Simulation summary

r2SCAN meta-GGA predicts that Cl at an interstitial site in Rh (Fm-3m, #225) (under 1 bar of Cl2, if no compound forms) (remark: not checked against measurements; the small cell strains the interstitial, raising its energy) has a log10 of the equilibrium concentration of dissolved Cl in atoms per host atom at 100 °C of -76.9, a log10 of the equilibrium concentration of dissolved Cl in atoms per host atom at 400 °C of -44.9 and a log10 of the equilibrium concentration of dissolved Cl in atoms per host atom at 800 °C of -30.0.
r2SCAN+rVV10 on rescaled r2SCAN geometries gives Cl at an interstitial site in AlRh (Pm-3m, #221) (under 1 bar each of HCl and H2, if no compound forms) (remark: not checked against measurements; the small cell strains the interstitial, raising its energy) a log10 of the equilibrium concentration of dissolved Cl in atoms per host atom at 100 °C of -114.6, a log10 of the equilibrium concentration of dissolved Cl in atoms per host atom at 400 °C of -65.6 and a log10 of the equilibrium concentration of dissolved Cl in atoms per host atom at 800 °C of -42.8.